Simulation summary

When Co3CrN4 (space group I-42m) is calculated with r2SCAN meta-GGA, the principal EFG component Vzz at the Cr site is 3.05 ×10²¹ V/m², the asymmetry parameter η of the Cr EFG tensor is 0.00, the magnitude of CQ(Cr) is 11.1 MHz, the highest nuclear quadrupole resonance frequency of chromium is 5.54 MHz, the principal EFG component Vzz at the N site is -1.51 ×10²¹ V/m² and the asymmetry parameter η of the N EFG tensor is 0.00.
When GaNpCl4 (space group No. 166) is calculated with r2SCAN+rVV10, the VB effective density of states at room temperature is 8e+19 cm^-3, the energy separation to the next valence band of the same spin is 0.09 eV and the energy spacing ΔE between the α- and β-spin valence-band tops is 1.35 eV.
We ran r2SCAN meta-GGA on GdPu2H8 (space group Immm) and found that its plasma energy ħω_p is 1.04 eV, its rms band velocity at the Fermi level is 1.14 ×10⁵ m/s, its bulk resistivity × electron mean free path is 60.4 ×10⁻¹⁶ Ω m², its smallest principal plasma frequency is 0.09 eV, its Drude plasma energy (maximum over directions) is 1.38 eV and its ρ0λ along the best axis is 38.6 ×10⁻¹⁶ Ω m².
When MgZrCdTl (space group No. 47) is calculated with r2SCAN meta-GGA, the Mg–Cd nearest-neighbor distance is 3.08 Å and the Zr–Tl nearest-neighbor distance is 3.08 Å.
We ran r2SCAN+rVV10 on Cs4OBrF (space group No. 11) and found that its E_form is -1.88 eV per atom.
We ran r2SCAN+rVV10 on Sr2LaIn2Sb4 (space group No. 12) and found that its partial DOS of Sr 4d states at EF per eV and Sr atom is 0.40, its partial DOS of La 5d states at EF per eV and La atom is 0.98, its partial DOS of La 4f states at EF per eV and La atom is 0.11, its partial DOS of In 5s states at EF per eV and In atom is 0.30, its partial DOS of In 5p states at EF per eV and In atom is 0.20 and its partial DOS of Sb 5s states at EF per eV and Sb atom is 0.014.
When TiZn2Al5 (space group No. 12) is calculated with r2SCAN meta-GGA, the stiffness coefficient c46 is -37.2 GPa.
When Ba3MgGe2O8 (space group No. 147) is calculated with r2SCAN meta-GGA, the E_above_hull is 6 meV per atom, the cohesion energy is 5.42 eV per atom and the ρ_calc is 5.62 g/cm3.